Na2AgAsS4 (I-4)
functional: SevenNet-l3i5 (machine-learned potential)
B_0: 23 GPa

Rh3Cu (C2/m), neutral Rh vacancy (site 2 of 3), 32-atom cell
functional: optPBE-vdW
N(E) within ~0.4 eV of E_F: 1.476 states/eV per atom

CdHgSSe (Cm)
functional: r2SCAN meta-GGA
average distance from Hg to its 4 nearest neighbors: 2.624 Å
average distance from Cd to its 4 nearest neighbors: 2.607 Å

Mo12CoIr3 (Fm-3)
functional: DFT (PBEsol)
average volume per atom: 14.8 A^3/atom

ordered Sn0.5Ge2.5C (Cm), N substitutional on C (next to 2 Ge and 2 Sn), 1 in 8
functional: r2SCAN meta-GGA
unit-cell edge length a: 11.99 Å
b-axis length: 3.748 Å
lattice constant c: 6.484 Å
average distance from the impurity site to the 4 nearest atoms: 2.143 Å
per-atom volume change ΔV/V_0: 0.207 %

Ti10Si7 (P-31m), neutral interstitial O, 34-atom cell, Si-rich
functional: MACE-MPA-0 (machine-learned potential)
defect formation enthalpy ΔH_f: -3.80 eV

Pb3S2Se (P2_1/m)
functional: DFT-LDA
remark: doubtful: it includes the strain energy of another functional's geometry
ΔE_f: -0.56 eV atom⁻¹

Ge3Sb2Se3Te3 (P1), neutral Ge vacancy (site 2 of 3), 33-atom cell, from the pure elements
functional: r²SCAN+rVV10
remark: doubtful: it includes the strain energy of another functional's geometry
defect formation enthalpy ΔH_f: 0.99 eV

Y2Pt3CuGa4 (P-4m2), neutral Cu-on-Pt antisite (5-fold site), 30-atom cell, from the pure elements
functional: HSE06 hybrid DFT
remark: doubtful: it includes the strain energy of another functional's geometry
defect formation enthalpy ΔH_f: 1.62 eV

CdPd8Te6 (Pm), middle pair
functional: PET-OMat-S (machine-learned potential)
pair association energy (negative favors association): -0.003 eV

MnSnS4 (P2/m), 2D sheet, 1 layer
functional: HSE06 hybrid DFT
conduction band minimum below the vacuum level: 5.98 eV

MgCd3Se3Te (P3m1)
functional: r²SCAN+D3(BJ)+SOC
remark: doubtful: it includes the strain energy of another functional's geometry
ΔE_f: -0.83 eV atom⁻¹

BaSc2Se4O12 (P-1), neutral native Sc interstitial, 38-atom cell
functional: r²SCAN+D3(BJ)-ATM
total spin magnetic moment of the cell: 1 μ_B
highest spin moment of any atom: 0.170 μ_B

CsCO3 (R-3c)
functional: MACE-MPA-0 (machine-learned potential)
remark: doubtful: it relaxed to a cell whose proportions differ from the given one's by over 8%
single-crystal elastic constant C44: 4.92 GPa
Voigt-Reuss-Hill Poisson ratio ν_VRH: 0.383
aggregate compressional wave velocity V_P: 3.091 km s⁻¹
aggregate shear-wave velocity V_S: 1.346 km s⁻¹
Debye temperature Θ_D from the average sound velocity: 158.4 K

Zr3TiTe8 (R-3m), sheet, 2 layers
functional: rVV10
E_vac − E_F: 5.05 eV

CuAgHPS4 (P1)
functional: DFT (PBEsol)
average volume per atom: 17.6 A^3/atom